* Sr₂RuP (strontium ruthenium phosphide) (No. 129): DFT-r2SCAN largest local moment 0.08 μ_B, saturation magnetisation μ_0M_s 0.03 T, unsigned degree of spin polarisation at EF 0.0 %, lowest energy among non-FM spin configurations, referenced to FM 6 meV per magnetic atom
* BaCu₂GaS₄ (barium copper gallium sulfide) (No. 40): DFT-PBE net magnetization 0.0 μB/atom